Computed values

We ran PBEsol on r2SCAN+rVV10 geometries on perovskite SrTiO3 with 1 La for Sr and 1 Ga for Ti in 8 formula units (one quasi-random cell, stress-free, space group P1, pseudocubic axes a ≤ b ≤ c) (remark: not checked against measurements; its symmetry isn't settled) and found that its average oxygen Born charge along a is -3.09 e, its avg. O Born effective charge (BEC, bb component) is -3.11 e and its avg. O Born effective charge (BEC, cc component) is -3.12 e. When rutile-structured TiO₂ with 4 aluminum substituted for titanium and 2 missing oxygen atoms per 12 formula units (one quasi-random cell, stress-free, space group Pm, the ideal rutile cell's axes a ≤ b) is calculated with PBEsol on r2SCAN+rVV10 geometries (remark: not checked against measurements), the average oxygen Born charge along a is -2.48 e, the avg. O Born effective charge (BEC, bb component) is -2.48 e and the avg. O Born effective charge (BEC, cc component) is -2.88 e. We ran PBEsol on r2SCAN+rVV10 geometries on a rutile cell of 8 TiO₂ formula units with 2 Ti replaced with Al and 1 O atom removed (lowest arrangement found, (100) film at +1% biaxial strain, space group P1, the ideal rutile cell's axes) (remark: not checked against measurements) and found that its average oxygen Born charge along a is -2.50 e, its avg. O Born effective charge (BEC, bb component) is -2.56 e and its avg. O Born effective charge (BEC, cc component) is -3.01 e. When SrTiO₃ (perovskite, 4 f.u.) with H interstitial (×2) and Sr vacancy (×1) defects (lowest arrangement found, stress-free, space group Cm, pseudocubic axes a ≤ b ≤ c) is calculated with PBEsol on r2SCAN+rVV10 geometries (remark: not checked against measurements), the average oxygen Born charge along a is -3.01 e, the avg. O Born effective charge (BEC, bb component) is -2.75 e, the avg. O Born effective charge (BEC, cc component) is -2.54 e, the average hydrogen Born charge along a is 0.35 e, the avg. H Born effective charge (BEC, bb component) is 0.38 e and the avg. H Born effective charge (BEC, cc component) is 0.38 e. We ran PBEsol on r2SCAN+rVV10 geometries on TiO₂ (rutile phase, 8-f.u. supercell, 1 Ti replaced with Zr) ((001) film at 0% biaxial strain, space group C2/m, the ideal rutile cell's axes a ≤ b) (remark: not checked against measurements) and found that its average oxygen Born charge along a is -3.00 e, its avg. O Born effective charge (BEC, bb component) is -3.00 e and its avg. O Born effective charge (BEC, cc component) is -3.67 e. We ran PBEsol on r2SCAN+rVV10 geometries on MgO:Be (rock salt, 4 Be_Mg in 16 f.u.) (one quasi-random cell, (001) film at 0% biaxial strain, space group P1, pseudocubic axes a ≤ b) (remark: not checked against measurements) and found that its average oxygen Born charge along a is -1.94 e, its avg. O Born effective charge (BEC, bb component) is -1.95 e and its avg. O Born effective charge (BEC, cc component) is -1.94 e. When Sr₂TiO₄ (Ruddlesden-Popper) ((001) film at -2% biaxial strain, space group I4/mmm, the ideal Ruddlesden-Popper cell's axes a ≤ b) is calculated with PBEsol on r2SCAN+rVV10 geometries (remark: not checked against measurements), the average oxygen Born charge along a is -3.02 e, the avg. O Born effective charge (BEC, bb component) is -3.02 e and the avg. O Born effective charge (BEC, cc component) is -2.58 e. When rutile TiO₂ with 1 Al_Ti and 1 H_i per 8-f.u. cell (lowest arrangement found, (101) film clamped to the lattice of RuO2, space group P1, the ideal rutile cell's axes) is calculated with PBEsol on r2SCAN+rVV10 geometries (remark: not checked against measurements; for one orientation of the dopants), the average oxygen Born charge along a is -2.93 e, the avg. O Born effective charge (BEC, bb component) is -2.76 e, the avg. O Born effective charge (BEC, cc component) is -3.31 e, the average hydrogen Born charge along a is 0.62 e, the avg. H Born effective charge (BEC, bb component) is 0.89 e and the avg. H Born effective charge (BEC, cc component) is 0.42 e. We ran PBEsol on r2SCAN+rVV10 geometries on rutile TiO₂ with 1 Ba_Ti and 2 H_i per 16-f.u. cell (lowest arrangement found, stress-free, space group P1, the ideal rutile cell's axes a ≤ b) (remark: not checked against measurements; the rutile cell is partly reconstructed; the rutile cell can't hold a distortion that may lower it) and found that its average oxygen Born charge along a is -2.78 e, its avg. O Born effective charge (BEC, bb component) is -2.83 e, its avg. O Born effective charge (BEC, cc component) is -3.36 e, its average hydrogen Born charge along a is 0.83 e, its avg. H Born effective charge (BEC, bb component) is 0.49 e and its avg. H Born effective charge (BEC, cc component) is 0.36 e. When the 8-formula-unit anatase TiO₂ cell containing 1 Ca_Ti and 2 F_O (lowest arrangement found, stress-free, space group P-42m, the ideal anatase cell's axes a ≤ b) is calculated with PBEsol on r2SCAN+rVV10 geometries (remark: not checked against measurements), the average oxygen Born charge along a is -2.95 e, the avg. O Born effective charge (BEC, bb component) is -2.95 e, the avg. O Born effective charge (BEC, cc component) is -2.79 e, the average fluorine Born charge along a is -2.10 e, the avg. F Born effective charge (BEC, bb component) is -2.10 e and the avg. F Born effective charge (BEC, cc component) is -0.94 e. When MgO:Be (rock salt, 2 Be_Mg in 16 f.u.) (one quasi-random cell, (001) film clamped to the lattice of NbN, space group P1, pseudocubic axes a ≤ b) is calculated with PBEsol on r2SCAN+rVV10 geometries (remark: not checked against measurements), the average oxygen Born charge along a is -1.99 e, the avg. O Born effective charge (BEC, bb component) is -1.98 e and the avg. O Born effective charge (BEC, cc component) is -1.93 e. When a (100) superlattice of rutile TiO2 and SnO2 (2 and 2 cation planes in turn, stress-free, space group Pc, the ideal rutile cell's axes) is calculated with PBEsol on r2SCAN+rVV10 geometries (remark: not checked against measurements), the average oxygen Born charge along a is -2.46 e, the avg. O Born effective charge (BEC, bb component) is -2.56 e and the avg. O Born effective charge (BEC, cc component) is -2.80 e. When MgO:Be (rock salt, 8 Be_Mg in 16 f.u.) (one quasi-random cell, stress-free, space group P1, pseudocubic axes a ≤ b ≤ c) is calculated with PBEsol on r2SCAN+rVV10 geometries (remark: not checked against measurements; the rock-salt cell is probably only metastable), the average oxygen Born charge along a is -1.91 e, the avg. O Born effective charge (BEC, bb component) is -1.89 e and the avg. O Born effective charge (BEC, cc component) is -1.91 e. When perovskite SrTiO3 with 1 Sr for Ti and 1 O vacancy in 8 formula units (lowest arrangement found, stress-free, space group P1, pseudocubic axes a ≤ b ≤ c) is calculated with PBEsol on r2SCAN+rVV10 geometries (remark: not checked against measurements), the average oxygen Born charge along a is -2.81 e, the avg. O Born effective charge (BEC, bb component) is -2.82 e and the avg. O Born effective charge (BEC, cc component) is -2.74 e. We ran PBEsol on r2SCAN+rVV10 geometries on rutile TiO2 with 2 Y for Ti and 1 O vacancy in 8 formula units (lowest arrangement found, (101) film clamped to the lattice of MoO2, space group P1, the ideal rutile cell's axes) (remark: not checked against measurements) and found that its average oxygen Born charge along a is -2.53 e, its avg. O Born effective charge (BEC, bb component) is -2.66 e and its avg. O Born effective charge (BEC, cc component) is -2.99 e. We ran PBEsol on r2SCAN+rVV10 geometries on anatase (TiO₂)_8 containing 1 substitutional Sn at Ti positions ((001) film at +2% biaxial strain, space group P2, the ideal anatase cell's axes a ≤ b) (remark: not checked against measurements) and found that its average oxygen Born charge along a is -3.04 e, its avg. O Born effective charge (BEC, bb component) is -3.04 e and its avg. O Born effective charge (BEC, cc component) is -2.78 e. When Be/F co-substituted rutile TiO₂ (1 Ti-site Be and 2 O-site F per 16 f.u.) (lowest arrangement found, stress-free, space group P1, the ideal rutile cell's axes a ≤ b) is calculated with PBEsol on r2SCAN+rVV10 geometries (remark: not checked against measurements; the rutile cell is partly reconstructed; the rutile cell can't hold a distortion that may lower it), the average oxygen Born charge along a is -2.92 e, the avg. O Born effective charge (BEC, bb component) is -3.00 e, the avg. O Born effective charge (BEC, cc component) is -3.46 e, the average fluorine Born charge along a is -1.56 e, the avg. F Born effective charge (BEC, bb component) is -1.52 e and the avg. F Born effective charge (BEC, cc component) is -1.96 e. When rutile TiO2 with 1 Sr for Ti and 1 O vacancy in 8 formula units (lowest arrangement found, stress-free, space group Cm, the ideal rutile cell's axes a ≤ b) is calculated with PBEsol on r2SCAN+rVV10 geometries (remark: not checked against measurements), the average oxygen Born charge along a is -2.51 e, the avg. O Born effective charge (BEC, bb component) is -2.51 e and the avg. O Born effective charge (BEC, cc component) is -2.89 e. We ran PBEsol on r2SCAN+rVV10 geometries on a rutile cell of 16 TiO₂ formula units with 2 Ti replaced with Al and 1 O atom removed (lowest arrangement found, (110) film at -2% biaxial strain, space group Fmm2, the ideal rutile cell's axes a ≤ b) (remark: not checked against measurements; the rutile cell can't hold a distortion that may lower it; for one orientation of the dopants) and found that its average oxygen Born charge along a is -2.66 e, its avg. O Born effective charge (BEC, bb component) is -2.66 e and its avg. O Born effective charge (BEC, cc component) is -3.36 e. We ran PBEsol on r2SCAN+rVV10 geometries on perovskite CaTiO3 with 1 Ca vacancy and 1 O vacancy in 8 formula units (lowest arrangement found, stress-free, space group P1, pseudocubic axes a ≤ b ≤ c) (remark: not checked against measurements; functionals give different space groups) and found that its average oxygen Born charge along a is -2.99 e, its avg. O Born effective charge (BEC, bb component) is -2.95 e and its avg. O Born effective charge (BEC, cc component) is -2.84 e. We ran PBEsol on r2SCAN+rVV10 geometries on a rutile cell of 8 TiO₂ formula units with 1 Ti replaced with Mg and 1 O atom removed (lowest arrangement found, (110) film clamped to the lattice of MoO2, space group P1, the ideal rutile cell's axes a ≤ b) (remark: not checked against measurements; for one orientation of the dopants) and found that its average oxygen Born charge along a is -2.47 e, its avg. O Born effective charge (BEC, bb component) is -2.46 e and its avg. O Born effective charge (BEC, cc component) is -3.09 e. We ran PBEsol on r2SCAN+rVV10 geometries on rutile TiO2 with 2 Y for Ti and 2 Cl for O in 8 formula units (lowest arrangement found, stress-free, space group Imma, the ideal rutile cell's axes a ≤ b) (remark: not checked against measurements) and found that its average oxygen Born charge along a is -2.82 e, its avg. O Born effective charge (BEC, bb component) is -2.82 e, its avg. O Born effective charge (BEC, cc component) is -3.18 e, its average chlorine Born charge along a is -1.27 e, its avg. Cl Born effective charge (BEC, bb component) is -1.27 e and its avg. Cl Born effective charge (BEC, cc component) is -1.63 e. We ran PBEsol on r2SCAN+rVV10 geometries on a rutile cell of 8 TiO₂ formula units with 2 Ti replaced with Ga and 1 O atom removed (lowest arrangement found, (001) film at -2% biaxial strain, space group Cm, the ideal rutile cell's axes a ≤ b) (remark: not checked against measurements) and found that its average oxygen Born charge along a is -2.82 e, its avg. O Born effective charge (BEC, bb component) is -2.82 e and its avg. O Born effective charge (BEC, cc component) is -3.19 e. We ran PBEsol on r2SCAN+rVV10 geometries on the 8-formula-unit anatase TiO₂ cell containing 2 P_Ti and 2 N_O (lowest arrangement found, stress-free, space group P21, the ideal anatase cell's axes a ≤ b) (remark: not checked against measurements) and found that its average oxygen Born charge along a is -2.85 e, its avg. O Born effective charge (BEC, bb component) is -2.85 e, its avg. O Born effective charge (BEC, cc component) is -2.16 e, its average nitrogen Born charge along a is -2.40 e, its avg. N Born effective charge (BEC, bb component) is -2.40 e and its avg. N Born effective charge (BEC, cc component) is -3.22 e. When a superlattice of alternating rutile TiO₂ and HfO₂ layers in the (001) orientation (3 and 3 cation planes in turn, stress-free, space group Pm, the ideal rutile cell's axes a ≤ b) is calculated with PBEsol on r2SCAN+rVV10 geometries (remark: not checked against measurements; functionals give different space groups), the average oxygen Born charge along a is -2.86 e, the avg. O Born effective charge (BEC, bb component) is -2.82 e and the avg. O Born effective charge (BEC, cc component) is -3.38 e. We ran PBEsol on r2SCAN+rVV10 geometries on the 8-formula-unit anatase TiO₂ cell containing 1 Y_Ti and 1 Cl_O (lowest arrangement found, stress-free, space group Cm, the ideal anatase cell's axes a ≤ b) (remark: not checked against measurements; functionals give different space groups) and found that its average oxygen Born charge along a is -2.83 e, its avg. O Born effective charge (BEC, bb component) is -2.99 e, its avg. O Born effective charge (BEC, cc component) is -2.81 e, its average chlorine Born charge along a is -2.05 e, its avg. Cl Born effective charge (BEC, bb component) is -0.51 e and its avg. Cl Born effective charge (BEC, cc component) is -0.72 e. When a superlattice of alternating rutile TiO₂ and GeO₂ layers in the (100) orientation (1 and 1 cation planes in turn, stress-free, space group Cmmm, the ideal rutile cell's axes) is calculated with PBEsol on r2SCAN+rVV10 geometries (remark: not checked against measurements), the average oxygen Born charge along a is -2.50 e, the avg. O Born effective charge (BEC, bb component) is -2.50 e and the avg. O Born effective charge (BEC, cc component) is -3.00 e. When the perovskite polymorph of SrTiO₃ ((111) film at -2% biaxial strain, space group P-1, pseudocubic axes a ≤ b ≤ c) is calculated with PBEsol on r2SCAN+rVV10 geometries (remark: not checked against measurements), the average oxygen Born charge along a is -3.26 e, the avg. O Born effective charge (BEC, bb component) is -3.27 e and the avg. O Born effective charge (BEC, cc component) is -3.27 e. We ran PBEsol on r2SCAN+rVV10 geometries on perovskite SrTiO₃ with 1 Ga and 1 Nb both substituting for Ti per 4 formula units (lowest arrangement found, stress-free, space group P4, pseudocubic axes a ≤ b ≤ c) (remark: not checked against measurements) and found that its average oxygen Born charge along a is -2.96 e, its avg. O Born effective charge (BEC, bb component) is -2.96 e and its avg. O Born effective charge (BEC, cc component) is -2.93 e. We ran PBEsol on r2SCAN+rVV10 geometries on the perovskite polymorph of KTaO₃ ((001) film at +3% biaxial strain, space group Amm2, pseudocubic axes a ≤ b) (remark: not checked against measurements) and found that its average oxygen Born charge along a is -2.77 e, its avg. O Born effective charge (BEC, bb component) is -2.77 e and its avg. O Born effective charge (BEC, cc component) is -3.15 e. We ran PBEsol on r2SCAN+rVV10 geometries on rutile TiO₂ with 1 Al_Ti and 1 H_i per 8-f.u. cell (lowest arrangement found, (001) film at 0% biaxial strain, space group P1, the ideal rutile cell's axes a ≤ b) (remark: not checked against measurements) and found that its average oxygen Born charge along a is -2.77 e, its avg. O Born effective charge (BEC, bb component) is -2.84 e, its avg. O Born effective charge (BEC, cc component) is -3.30 e, its average hydrogen Born charge along a is 0.75 e, its avg. H Born effective charge (BEC, bb component) is 0.59 e and its avg. H Born effective charge (BEC, cc component) is 0.46 e. We ran PBEsol on r2SCAN+rVV10 geometries on perovskite SrTiO3 with 1 N for O and 1 F for O in 8 formula units (lowest arrangement found, stress-free, space group P1, pseudocubic axes a ≤ b ≤ c) (remark: not checked against measurements; its symmetry isn't settled) and found that its average oxygen Born charge along a is -3.31 e, its avg. O Born effective charge (BEC, bb component) is -3.32 e, its avg. O Born effective charge (BEC, cc component) is -2.87 e, its average nitrogen Born charge along a is -1.91 e, its avg. N Born effective charge (BEC, bb component) is -1.91 e and its avg. N Born effective charge (BEC, cc component) is -6.28 e.